DFT results

Cu(cyclo[CCH2CH2CHCHCH2CH2CH]) adsorbed on Al/Cu-terminated θ-CuAl2(101)
functional: RPBE//rev-vdW-DF2
remark: the same calculation in rev-vdW-DF2 missed its lab check
formation energy E_f with respect to solid copper and gaseous CH4 and H2: 9.91 eV

wurtzite GaN (space group P63mc), B on Ga's site next to Zn on Ga's site, charge -1, atom: B with 4 N at 1.59 to 1.70 Å, part of the defect
functional: r2SCAN ΔSCF
remark: such values missed their lab check, which had only other elements
B 1s core-level binding energy shift relative to substitutional B on the Ga site in charge state 0: -0.52 eV
B 1s initial-state CLS vs. B_Ga (q = 0): -0.53 eV
B 1s XPS shift due to final-state effects (referenced to boron substituting for gallium in the 0 charge state): 0.01 eV

rhodium aluminide (space group Pm-3m, #221), vanadium diffusion via vacancies, on Al's site, paired with a vacancy of Al, rich limits set by the pure elements or spontaneous vacancies, ignoring other compounds
functional: RPBE on r2SCAN geometries
remark: the same calculation in r2SCAN missed its lab check; diffusion in real samples may be far faster
activation energy for diffusion including vacancy formation in the rhodium-rich limit: 2.54 eV
activation energy for diffusion including vacancy formation in the aluminum-rich limit: 4.13 eV

amorphous InGaZnO_x (In/Ga/Zn molar ratio 1/2/1), O atom (bonded to 3 Ga at 1.83 to 1.99 Å), defect-free, quenched sample 6
functional: r2SCAN with semicore states
remark: such values missed their lab check; a learned potential made the glass
nuclear quadrupole coupling constant C_Q of ¹⁷O: 5.74 MHz

amorphous In-Ga-Zn oxide (In:Ga:Zn = 2:1:3), O atom (of a hydroxyl; neighbours In at 2.20 Å (which has 6 O), In at 2.20 Å (5 O), In at 2.48 Å (4 O); H at 0.967 Å; 0.97 Å from the defect) at interstitial H (charge -1; as a hydroxyl; nearest metals In at 2.5 Å, In at 2.5 Å, Zn at 2.9 Å, In at 2.9 Å and Zn at 3.0 Å)
functional: HSE06 on r2SCAN geometries
remark: such values missed their lab check; a learned potential made the glass; metals trap two of the electrons, and in HSE06 such forms are almost never as stable as charge +1; includes a lasting rearrangement of the glass
nuclear quadrupole coupling constant C_Q of ¹⁷O: -6.98 MHz
quadrupolar asymmetry: 0.60

HfO2 (space group Pca21), Zr on Hf's site next to interstitial O, charge 0, at a 3-fold site of O, C1 symmetry, atom: the defect's O, with 1 O, 3 Hf and 1 Zr as neighbours
functional: r2SCAN
highest single-atom vibrational wavenumber with all other atoms frozen: 764 cm⁻¹
middle principal Einstein frequency of the atom with the rest of the lattice held fixed: 509 cm⁻¹
lowest vibrational wavenumber from the single-atom partial Hessian (all other atoms frozen): 302 cm⁻¹

SiHI2* dissociation to SiI2* + H* over Si-terminated HfSi(210) (lattice constants b < c < a)
functional: harmonic transition-state theory on RPBE//rev-vdW-DF2
remark: an adsorbate has partly split
log10 of the forward rate coefficient in s⁻¹ at 200 °C: 8.7
log10 of the forward rate coefficient in s⁻¹ at 300 °C: 9.6
log10 of the forward rate coefficient in s⁻¹ at 400 °C: 10.2

O interstitial in amorphous In-Ga-O (In:Ga = 1:2), at a site where it rests at charge 0 as a peroxide ion, with O bonded to Ga at 1.91 Å, Ga at 1.94 Å, and O bonded to Ga at 1.99 Å, Ga at 2.03 Å, Fermi level at the conduction band minimum, against ½O2
functional: HSE06
remark: a learned potential made the glass; not checked against measurements, and a related check on crystals missed; a single hole may be bound too weakly; one site in one model; includes a lasting rearrangement of the glass
formation energy at charge -1: 0.37 eV